DFT-PBEsol run on Mn2CoAl3 in P4/mmm, #123, Ge_Al defect (12-fold site), 1 of 12 replaced finished: ΔE_sub = 0.26 eV
r2SCAN+SOC run on (101) Ca4InSb surface in P4/mmm, #123, 4.3 Å thick (remark: doubtful: it includes the strain energy of another functional's geometry) finished: surface energy per unit area = 0.48 J/m^2
DFT-r2SCAN run on (010) In2AlAs2Sb surface in Cm, #8, 10.8 Å thick finished: calculated electronic band gap = 1.11 eV
r2SCAN+rVV10 run on FeCo2Ga in Fm-3m, Nb substituting for Ga, 1 in 8 finished: D(E) averaged from about 0.4 eV below to about 0.4 eV above EF = 0.344 states/eV per atom, degree of spin polarisation around EF = 6.98 %, net μ_spin per cell = 42.1 μB, maximum site-projected spin moment = 3.022 μB
DFT-HSE06 run on ZrTi2Ni9 in R-3m, (0001) surface, 6.2 Å film finished: D(E) averaged from about 0.2 eV below to about 0.2 eV above EF = 0.414 states/eV per atom
DFT-PBEsol run on (001) Fe4Co3 surface in I4/mmm, #139, 9.8 Å thick finished: work function φ = 4.09 eV
DFT-r2SCAN run on (100) MgZn5O6 surface in C2/m, #12, 6.4 Å thick finished: surface energy per unit area = 0.87 J/m^2
DFT-r2SCAN run on TiCu2Al in P2/m, #10, Va_Ti^{×} defect, 36-site supercell, all Δμ = 0 relative to the elemental phases finished: E_f = 0.99 eV